First-principles data

In₂Pt, slab model of the (101) surface, thickness ~11 Å, Al replacing the outermost In atoms by rev-vdW-DF2 (remark: doubtful) => density of electronic states g(E) within roughly 0.2 eV on either side of the Fermi level 0.492 states/eV per atom
Hf2SnS6 [P-31m] by HSE12s => electron band mass 0.52 m₀
PdPt₄Fe₅ [P2/m] by DFT (PBEsol) (remark: without LO-TO splitting) => highest Γ-point phonon frequency 258 1/cm
Ga₉TiSc₂ [P4/mmm], neutral gallium vacancy (site 1 of 4), 24-atom host supercell, chemical potentials taken from the elemental phases by r²SCAN+D3(BJ) (remark: doubtful) => E_form 0.39 eV